Calculated properties

When BeO (space group #223) is calculated with DFT-LDA (remark: without LO-TO splitting), the highest-frequency Γ mode without LO–TO splitting is 1044 cm^-1. As measured, BeO (bromellite, P63mc) has a highest zone-centre phonon of 1097 cm⁻¹ (Raman).
When AlRhTaZn (space group #216) is calculated with PET-OMAD-S (machine-learned potential), the G_H is 25.44 GPa, the Hill Young's modulus E_H is 72.84 GPa and the Poisson's ratio (Hill) is 0.431.
We ran DFT (r2SCAN) on ordered Rb1.25K0.75S (space group #6) and found that its first-shell ⟨d⟩ at the K site is 3.652 angstrom.
We ran DFT (PBEsol) on AlAsCaO (space group #186) and found that its electron band mass is 0.31 m₀.
When TaW5 (space group #65) (under 1.5 GPa pressure) is calculated with DFT (r2SCAN) (remark: without LO-TO splitting), the highest-frequency Γ mode without LO–TO splitting is 223 cm^-1.
When GeOSc4Se2 (space group #10) is calculated with DFT (PBEsol), the N(E) within ~0.2 eV of E_F is 0.427 states/eV per atom, the G_H is 61.06 GPa, the Hill Young's modulus E_H is 151.7 GPa, the Poisson's ratio (Hill) is 0.242, the longitudinal acoustic velocity (polycrystalline average) is 5.973 km s⁻¹ and the transverse acoustic velocity v_T in polycrystalline form is 3.485 km s⁻¹.
When Br2FNbO (space group #5) is calculated with HSE06+D3(BJ), the compression modulus is 17 GPa.
When ordered CdSe0.2Te0.8 (space group #160) is calculated with DFT (r2SCAN), the lowest ω_opt(Γ) (< 0 if imaginary) is 21.28 cm^-1.
When InTa2 (space group #139) (with the lattice vectors of V2In) is calculated with PET-OMat-S (machine-learned potential) (remark: without LO-TO splitting), the highest-frequency Γ mode without LO–TO splitting is 219 cm^-1.
When Lu2O7Zr2 (space group #12) is calculated with PET-MAD-S 1.6 (machine-learned potential) (remark: without LO-TO splitting), the highest-frequency Γ mode without LO–TO splitting is 849 cm^-1.
When C5Si4Ti (space group #82) (+2.4% equibiaxial strain in (001)) is calculated with revTPSS, the V/N is 11.1 Å3/atom.
When In4GaP5 (space group I-4) (-1.5% uniaxial strain along [100]) is calculated with DFT (PBEsol), the V/N is 24.1 Å3/atom.